DFT results

Compound  Symmetry  Theory  Real dielectric function ε1(633 nm)  Imaginary part of the dielectric constant at a wavelength of 633 nm
Cs2Tl2Te2Se  C2/m  r2SCAN+rVV10  4.2  3.8
intermetallic ScMg₃Pd₂  Pmc2₁  r²SCAN  -12  15
magnesium nickel germanide (MgNiGe₂)  P4/nmm  r²SCAN  6.7  18
yttrium germanide (Y₂Ge₃)  P4/mbm  r²SCAN  -8.1  25
Sc5Si2Sb2  Cmce  r²SCAN  3.5  16
ScAuSn  P63mc  r²SCAN  16  24
HfAu4In  C2/m  r²SCAN  -0.68  31
BiTiGeO6  P-31c  r²SCAN  5.9  2.9